{"formula": "BN", "sg": "Fmm2", "xc": "r2SCAN meta-GGA", "powder d_eff [pm/V]": 9.99, "d_max for E(2ω) ∥ E(ω) [pm/V]": 14.6, "Miller's delta [pm/V]": 0.431}
{"formula": "TiRhSn", "sg": "Cm", "xc": "r2SCAN meta-GGA", "vib. free energy (50 K) [meV/atom]": 32, "vib. free energy (100 K) [meV/atom]": 29, "vib. free energy (200 K) [meV/atom]": 12, "vib. free energy (298 K) [meV/atom]": -16, "vib. free energy (600 K) [meV/atom]": -145, "vib. free energy (1000 K) [meV/atom]": -375}
{"formula": "Al4GeS7", "sg": "Pmn21", "case": "electrons", "xc": "r2SCAN with spin–orbit coupling", "Seebeck coefficient (1e+18 cm⁻³ doping, 600 K) [uV/K]": -689, "Seebeck coefficient (1e+19 cm⁻³ doping, 600 K) [uV/K]": -491, "Seebeck coefficient (1e+20 cm⁻³ doping, 600 K) [uV/K]": -297, "Seebeck coefficient (1e+21 cm⁻³ doping, 600 K) [uV/K]": -124}
{"formula": "PTeSe3", "sg": "P21/c", "xc": "r2SCAN+rVV10", "centroid of the P-projected phonon DOS [1/cm]": 364, "centroid of the Te-projected phonon DOS [1/cm]": 85, "centroid of the Se-projected phonon DOS [1/cm]": 126}